Computed values

When ScZn2Se3F (space group P-6m2) is calculated with GGA-PBE (remark: doubtful: it includes the strain energy of another functional's geometry), the E_form is -1.28 eV per atom.
We ran GGA-PBE on tetragonal LiAu2Sb2 (space group I4/mmm, No. 139) (at 1.5 GPa) and found that its lattice parameter a is 4.504 Å, its density is 8.619 g/cm3, its average nearest-neighbor distance is 2.928 Å, its minimum first-shell distance around Au is 2.789 Å, its longest Au–neighbour distance in the first coordination sphere is 2.789 Å and its volume strain εV is -3.511 %.
We ran SevenNet-0 (machine-learned potential) on orthorhombic SnSi2Ge3 (space group Imm2, No. 44) (-2.4% (001) biaxial strain) and found that its strain energy Es is 6.472 meV atom⁻¹ and its average in-plane stress (tensile positive) is -1.836 GPa.
We ran r²SCAN on rhombohedral CsBiF4 (space group R-3m, No. 166) (+1.5% shear, axes [0001] and [1-100]) and found that its strain energy Es is 0.282 meV atom⁻¹ and its shearing stress is 0.300 GPa.
We ran PET-OMat-S (machine-learned potential) on Ba3SeTe2 (space group P-6m2) and found that its V/N is 42.1 Å³/atom.
We ran vdW-DF2 on monoclinic Nb2S3Se (space group Pm, No. 6) and found that its V/N is 22.4 Å³/atom.
When tetragonal Ca2RuSnO6 (space group I4/m, No. 87) is calculated with MACE-MPA-0 (machine-learned potential) (remark: not the ground state; without LO-TO splitting), the highest-frequency Γ mode without LO–TO splitting is 710 cm-1.
We ran GGA-PBE on gamma-copper iodide and found that its lattice parameter a is 6.079 Å, its density is 5.630 g/cm3 and its average nearest-neighbor distance is 2.632 Å. As measured, it has a = 6.054 Å (zincblende) and a density of 5.67 g/cm³ (cubic, 298 K).
When hexagonal TiNbCo6 (space group P-6m2, No. 187) (+2.25% shear, axes [0001] and [1-100]) is calculated with revTPSS, the net spin moment is 0.00 Bohr magnetons per atom.
When orthorhombic WMoO6 (space group Amm2, No. 38) (-1.5% uniaxial strain parallel to [010]) is calculated with r²SCAN, the calculated energy gap is 1.71 eV.
We ran r²SCAN on trigonal InGa3Al2P6 (space group P3m1, No. 156) and found that its density is 3.683 g/cm3, its average nearest-neighbor distance is 2.372 Å, its lattice parameter a is 3.911 Å, its unit-cell parameter c is 19.19 Å and its avg. NN distance at the P site (4 neighbors) is 2.397 Å.
When rhombohedral SrHfC3N6 (space group R3, No. 146) is calculated with PET-OMAD-S (machine-learned potential), the bulk modulus is 36 GPa.
We ran LDA on trigonal GaAl2N3 (space group P3m1, No. 156) and found that its harmonic average of the effective mass of holes over crystal directions is 0.722 m0.
We ran MACE-MPA-0 (machine-learned potential) on orthorhombic Mo7CrN8 (space group Pmm2, No. 25) (remark: without LO-TO splitting) and found that its highest-frequency Γ mode without LO–TO splitting is 659 cm-1.
When rhombohedral Ru6GeAs (space group R-3m, No. 166) is calculated with GGA-PBEsol, the E_form is 0.18 eV per atom.
We ran GGA-PBEsol on a sheet of MoW3S2Se6 (+1% equibiaxial in-plane strain) and found that its calculated smallest direct gap is 1.534 eV.